DFT results

CuCd₂GaSe₄ (space group Pmn2₁, #31) by r²SCAN => median photon energy hν for optical transitions 4.874 eV
BaBiCuTe3 (space group Cmcm) by PBEsol => median photon energy hν for optical transitions 2.697 eV
Ba2SrIn3Si3H3 (space group R3) by r²SCAN => median photon energy hν for optical transitions 2.909 eV
SrPbPI (space group Pmm2, #25) by r2SCAN+rVV10 => median photon energy hν for optical transitions 4.066 eV